Within r2SCAN, SrNiSiN (space group P4/nmm, #129) is found to have a mean Bader charge (Sr) of 1.47 e, a mean Bader charge (Ni) of -0.46 e, a mean Bader charge (Si) of 1.09 e and a mean Bader charge (N) of -2.11 e.
Within r2SCAN, HfTi<sub>5</sub>N<sub>4</sub> (space group C2/m, #12) is found to have an elastic constant (C44) of 132 GPa, an elastic constant (C55) of 88.7 GPa, an elastic constant (C66) of 135 GPa, an elastic constant (C15) of -20.6 GPa, an elastic constant (C25) of -2.7 GPa and an elastic constant (C35) of 14.4 GPa.
Within r²SCAN+rVV10, AgInI<sub>4</sub> (space group I-4, #82) is found to have a volume of 40.0 Å³ per atom.
Within r2SCAN, NH4CsBr2 (space group I41/amd) is found to have an energy above hull of 30 meV/atom, a cohesive energy of 3.09 eV/atom and a density of 2.90 g/cm³.